Computed values

cubic indium nitride [F-43m], (331) surface; r²SCAN+rVV10; surface energy γ: 2.03 J m⁻²
RhB3S3 [Cm], (11-1) surface; DFT-r2SCAN (remark: may be polar); surface energy γ: 0.98 J m⁻²
tetragonal Ce2PbN2 [I4/mmm], (105) surface; DFT-r2SCAN; surface energy γ: 0.79 J m⁻²
hexagonal close-packed rhodium, (10-10) surface; DFT-PBE; surface energy γ: 2.07 J m⁻²
tetragonal WOSe2 [P4/nbm], (101) surface; r²SCAN+rVV10 (remark: may be polar); surface energy γ: 0.72 J m⁻²
tetragonal Be2CaN2 [I4/mcm], (001) surface, alternative termination; r²SCAN+rVV10 (remark: may be polar); surface energy γ: 2.28 J m⁻²
trigonal tungsten triboride [P-3m1], (10-10) surface; DFT-r2SCAN; surface energy γ: 3.17 J m⁻²
orthorhombic Ba4Ge4H [Pmmn], (001) surface; r²SCAN+rVV10; surface energy γ: 0.38 J m⁻²
cubic SnZrNi2 [Fm-3m], (110) surface, NSP calculation; DFT-PBE; surface energy γ: 1.43 J m⁻²
tetragonal La4CaN4H [I4/m], (310) surface; r²SCAN+rVV10; surface energy γ: 0.89 J m⁻²
tetragonal GaAuPt2 [P4/mmm], (102) surface; DFT-r2SCAN; surface energy γ: 1.22 J m⁻²
CrB [Cmcm], (130) surface, no spin; DFT-PBE; surface energy γ: 3.17 J m⁻²
K2Zr11NbTe8 [Cmmm], (001) surface; DFT-r2SCAN; surface energy γ: 0.23 J m⁻²
HfNbS [P4/nmm], (001) surface; r²SCAN+rVV10; surface energy γ: 0.40 J m⁻²
trigonal Si4BC4P [P3m1], (01-12) surface; DFT-r2SCAN; surface energy γ: 2.96 J m⁻²
cubic BiRhLu [F-43m], (111) surface; r²SCAN+rVV10; surface energy γ: 1.33 J m⁻²